First-principles data

CCCHCCF2 on Al-terminated θ-CuAl2(001)
functional: rev-vdW-DF2
net adsorbate charge (Bader partitioning of the electron density): -4.17 e
work-function difference between the surface with and without the adsorbate, one adsorbate per 1.46 nm²: 0.49 eV
highest harmonic vibrational frequency of the adsorbate: 2993 cm^-1

AlBrI* dissociation to AlBr* + I* on the (110) face of the γ phase of TiAl, Al-terminated
functional: rev-vdW-DF2
remark: this method missed its lab check
Ea from the adsorbed reactant: 0.22 eV

dissociative electron ionisation of an isolated ZrO molecule (products: Zr, O⁺, 2 e⁻)
functional: CCSD(T)//ωB97X-D3(BJ)
remark: not checked against measurements; some of this molecule's thresholds have a large triples correction; a ground state's spin is unsure; an atom's spin-orbit lowering may be too small
0 K thermochemical limit for the reaction: 21.34 eV

the gas-phase dissociative electron attachment e⁻ + InMe2(iBu) → InMe2 + iBu⁻
functional: PBE0-D3(BJ)//ωB97X-D3(BJ)
remark: not checked against measurements
0 K thermochemical limit for the reaction: 2.52 eV

4H-carborundum in P63mc, complex of a hydrogen interstitial defect and a hydrogen interstitial defect, 4H polytype, charge 0, C3v symmetry
functional: RPBE at r2SCAN's lattice
hydrogen–hydrogen bond distance in the defect centre: 0.759 Å

amorphous SiOCN with 11% H and one added Ru atom, mean over cells' lowest sites
functional: DD-PBE0 on r2SCAN geometries
remark: not checked against measurements; the glass is a bond-switching model
(2+/3+) thermodynamic transition level above the valence band edge: 0.41 eV
(−/0) thermodynamic transition level above the valence band edge: 4.52 eV

gaseous Bi(NHtBu)3
functional: PBE0-D3(BJ)
Bi-L bond length (L bound through N): 2.138 Å
central Bi atomic charge from intrinsic atomic orbitals: 1.06 e
Bader charge of the central Bi atom: 1.42 e

bare Cu(111), reaction Hf(OiPr)4 → C12H27HfO4* + H* (by C-H scission; Hf(OiPr)4 = tetraisopropoxohafnium) at a full inhibitor layer of butanethiol (bound by BuSH → C4H9S* + ½ H2; 6.1 per nm²), 1.48 nm² cell
functional: rev-vdW-DF2//r2SCAN+rVV10
remark: not checked against measurements; a surface atom is drawn up, over an unknown barrier; from a constrained structure, not a true saddle
ΔE‡ relative to the separated reactants: 3.04 eV
activation barrier relative to the adsorbed state: 3.68 eV
ETS(inhibited) − ETS(uninhibited), each at its best site: 3.44 eV

hafnium orthosilicate (HfSiO4) in I41/amd, oxygen vacancy, charge -1, spin 1/2, about Cs symmetry, nucleus: Hf with 7 O at 2.14 to 2.76 Å, with the most spin
functional: r2SCAN on HSE06 geometries
remark: this charge is never the stable one
Voronoi spin population of the atom: 0.373 electrons

aqueous cleavage of the Si-O bond of SiF3-OSi(CH3)3 (a cluster model of a silylated oxide or low-k film) by acid hydrolysis with H3O⁺, 3 further explicit waters, etchant at 1 mol/L, associative path
functional: ωB97M-V/C-PCM//B3LYP-D4
remark: this method missed its lab check; no saddle was found, so a constrained structure stands in for it
Gibbs free energy of the first transition state (Si-O bond formation) relative to the separated reactants at 25 °C: 77.6 kJ/mol

gaseous TiCl(NH2)2, name: diamidochlorotitanium
functional: ωB97M-V//ωB97X-D3(BJ)
remark: not checked against measurements; a ground state's spin is unsure
adiabatic electron affinity: 0.57 eV
anion vertical detachment energy: 1.01 eV

S-site Bi in free-standing 2H-WS2 single layer
functional: rev-vdW-DF2
remark: a lower bound, as the guest's own compounds aren't counted; not checked against measurements
E^f[D^0] at the W-rich limit, with solid Bi as the Bi reservoir: 1.66 eV
E^f[D^0] at the S-rich limit, with solid Bi as the Bi reservoir: 2.91 eV

BuSH adsorbed on bare C54-TiSi2(001), coverage 0.64 per nm², intact
functional: optB88-vdW
remark: the thin slab distorts; the surface is metastable, as it has a lower form
min. d(S–Ti), adsorbate S to surface Ti: 2.58 Å

gas-phase reaction CrO2Et2 → CrO2Et + Et
functional: r2SCAN-D4//PBE0-D3(BJ)
bond dissociation enthalpy (BDE) at 298 K: 192.1 kJ/mol

TS2 (Si(OSiH3)2F-OSiH3 + NH3, Si–O cleavage, SiO2 cluster model, aq.), 3 further explicit waters, etchant at 1 mol/L, associative path; at this point: Si-O forms
functional: B3LYP-D4/C-PCM
Si–O distance to the leaving group: 1.698 Å
magnitude of the unstable-mode frequency: 44 cm^-1
length of the forming Si–O bond: 2.807 Å
angle θ between the incipient bond and the bond to the leaving group (LG): 76 deg

B–F bond rupture in [B(OH)F2-F]⁻ on reaction with OH⁻ under aqueous conditions, 3 further explicit waters, etchant at 1 mol/L, an alternative to the lowest path found, direct path with no adduct
functional: ωB97M-V/C-PCM//B3LYP-D4
remark: this method missed its lab check; continuum solvation is poor at so high a charge
Gibbs free energy barrier at 25 °C (largest rise from the reactants or any preceding minimum): 140.7 kJ/mol